First-principles data

the reaction MoOCl4* + H* → MoOCl3* + HCl* on Mo(110) precovered with 10.7 H per nm² (1.12 nm² cell) was studied in harmonic transition-state theory on RPBE//rev-vdW-DF2 (remark: an adsorbed state may be short-lived; it may split as it lands; the layer rearranges into a higher form than its reference, and a lower one may exist; only an estimate, as no saddle converged; may be too fast, as any rise to the separated fragments isn't counted), where its log10 of the forward rate constant in s⁻¹ (200 °C, per site at unit coverages) equals -4.3, its log10 of the forward rate constant in s⁻¹ (300 °C, per site at unit coverages) equals -0.9 and its log10 of the forward rate constant in s⁻¹ (400 °C, per site at unit coverages) equals 1.6. the elementary step NbF* + H* → Nb* + HF* on NbSi2(10-12) with Si termination was studied in harmonic transition-state theory on optB88-vdW//rev-vdW-DF2 (remark: the same calculation in rev-vdW-DF2 missed its lab check on barriers; only an estimate, as no saddle converged), where its log10 of the forward rate constant in s⁻¹ (200 °C, per site at unit coverages) equals -11.9, its log10 of the forward rate constant in s⁻¹ (300 °C, per site at unit coverages) equals -7.2 and its log10 of the forward rate constant in s⁻¹ (400 °C, per site at unit coverages) equals -3.9. N2H4* → 2 NH2* on Cl-precovered Rh(111) (6.0 Cl/nm²) (slab cell with a surface area of 1.01 nm²) was studied in harmonic transition-state theory on rev-vdW-DF2 (remark: this method missed its lab check on clean surfaces' barriers; the barrier may be too low, as DFT didn't follow the whole path), where its log10 of the forward rate constant in s⁻¹ (200 °C) equals 7.2, its log10 of the forward rate constant in s⁻¹ (300 °C) equals 8.5, its log10 of the forward rate constant in s⁻¹ (400 °C) equals 9.5 and its log10 of the backward rate constant in s⁻¹ (300 °C, per site at unit coverages) equals 2.5. Within harmonic transition-state theory on optB88-vdW//rev-vdW-DF2, the reaction Al(dmap)Cl2* → Al(dmap)Cl* + Cl* on Al-terminated θ-CuAl2(001) (dmap: 1-dimethylamino-2-propoxide) (remark: the same calculation in rev-vdW-DF2 missed its lab check on barriers) is found to have a log10 of the forward rate constant in s⁻¹ (200 °C) of 8.8, a log10 of the forward rate constant in s⁻¹ (300 °C) of 9.5, a log10 of the forward rate constant in s⁻¹ (400 °C) of 9.9, a log10 of the backward rate constant in s⁻¹ (300 °C, per site at unit coverages) of 9.3 and a log10 of the reaction probability per collision from the gas (300 °C) of 0.0. Within harmonic transition-state theory on RPBE//rev-vdW-DF2, the formation of CH3CCH* and an adsorbed hydrogen atom from CH3CCH2* on silicon-terminated C49-type TiSi2(021) (Miller indices for a < c < b) is found to have a log10 of the forward rate constant in s⁻¹ (200 °C) of 7.3, a log10 of the forward rate constant in s⁻¹ (300 °C) of 8.3, a log10 of the forward rate constant in s⁻¹ (400 °C) of 8.9 and a log10 of the backward rate constant in s⁻¹ (300 °C, per site at unit coverages) of 7.5. Within harmonic transition-state theory on RPBE//rev-vdW-DF2, the reaction AlCpI* → Al(Cp)* + I* on Al-terminated Al3Ti(110) (remark: only an estimate, as no saddle converged) is found to have a log10 of the forward rate constant in s⁻¹ (200 °C) of 8.2, a log10 of the forward rate constant in s⁻¹ (300 °C) of 8.9, a log10 of the forward rate constant in s⁻¹ (400 °C) of 9.4 and a log10 of the backward rate constant in s⁻¹ (300 °C, per site at unit coverages) of 7.5. Within harmonic transition-state theory on optB88-vdW//rev-vdW-DF2, the reaction CF2O* → CFO* + F* on Ru(0001) (remark: the same calculation in rev-vdW-DF2 missed its lab check on barriers) is found to have a log10 of the forward rate constant in s⁻¹ (200 °C) of 11.9, a log10 of the forward rate constant in s⁻¹ (300 °C) of 12.0, a log10 of the forward rate constant in s⁻¹ (400 °C) of 12.0, a log10 of the backward rate constant in s⁻¹ (300 °C, per site at unit coverages) of 2.7 and a log10 of the reaction probability per collision from the gas (300 °C) of 0.0. Within harmonic transition-state theory on rev-vdW-DF2, the reaction Ir(EtCp)(chd)* → Ir(EtCp)* + chd* on Ir(211) (chd: 1,3-cyclohexadiene) (remark: this method missed its lab check on barriers; no saddle was found on the path) is found to have a log10 of the forward rate constant in s⁻¹ (200 °C) of 6.0, a log10 of the forward rate constant in s⁻¹ (300 °C) of 7.5, a log10 of the forward rate constant in s⁻¹ (400 °C) of 8.5, a log10 of the backward rate constant in s⁻¹ (300 °C, per site at unit coverages) of -5.8 and a log10 of the reaction probability per collision from the gas (300 °C) of 0.0.